Computed values

At the EAM (force field) level, the (001) surface of WMo2 in Fmmm (6.7 Å film) shows a surface energy of 2.1 J/m².